First-principles data

formula; space group; system; theory; result; observed
MgV₂S₆; #12; -1.5% equibiaxial strain in (001); HSE06; theoretical min. direct gap 1.591 eV; -
Sb₂S₃; #14; +0.8% equibiaxial strain in (010); HISS+SOC; theoretical min. direct gap 2.614 eV; unstrained Sb2S3 (Pnma): smallest direct gap = 1.72 eV (single crystal, optical absorption)
LaZrPO₆; #149; -; HSE06; theoretical min. direct gap 4.707 eV; -
Ca4SeTe3; R3m; -; HISS; "theoretical min. direct gap 3.771 eV; hole effective mass mh* harmonically averaged over directions 1.574 m₀"; -
Mg₂TiO₄; #12; -; QSGW; theoretical min. direct gap 6.098 eV; -
InAlB₂N₄; #6; same cell size and shape as GaAlB₂N₄; PBEsol; theoretical min. direct gap 2.591 eV; -
Mg₂CdZn₂Se₅; #119; same cell size and shape as Mg₂CdZn₂S₅; HISS; theoretical min. direct gap 3.637 eV; -
AlBP₂; #160; at 6 gigapascals; LDA; theoretical min. direct gap 1.624 eV; -
Al₂AsPSe₆Te₂; #1; -; r2SCAN50; theoretical min. direct gap 3.421 eV; -
H₄GeNCl₃; #146; at 1 gigapascals; GW (G0W0 from HSE06); theoretical min. direct gap 4.079 eV; -
PbCd2S2Se; Cmc21; -; LDA; theoretical min. direct gap 2.011 eV; -
KNaAg₂C₄N₄; #10; at 6 gigapascals; PBE0; theoretical min. direct gap 4.564 eV; -